Computed values

Within DFT-r2SCAN, the (3 3 1) C15 Co₂Y surface is found to have a surface energy σ of 1.52 J/m2. Within DFT-r2SCAN, the (101̄0) Pt₁₁Ni₁₃ surface (P3̄m1, trigonal) is found to have a surface energy σ of 2.10 J/m2.